Simulation summary

ThTi$_2$O$_6$ [C2/c], Mn substitutional on Ti, 1/8 substitution; r2SCAN+rVV10; net spin moment of the cell 3 μB; largest spin moment on one atom 2.469 μB